We ran r2SCAN ΔSCF on r2SCAN+rVV10 geometries on a C atom (in C6H16HfN2; bonded to 3 H and N; one of 2 alike) of the adsorbed product of the step O-H* + O-Hf(NEtMe)3* → (O)2Hf(NEtMe)2* + HNEtMe (earlier: Hf(NEtMe)4 binds at O-H and loses NEtMe as HNEtMe) on (101) surface of α-cristobalite SiO₂ with a single-silanol density of 4.9 nm⁻² (coverage 0.61 × 10¹⁴ cm⁻²) (remark: its lab check passed, but had no case like this; the product may have lower forms) and found that its C 1s core ionization energy (relative to the vacuum level of the surface with no adsorbate, calibrated using one experimental peak) is 291.21 eV.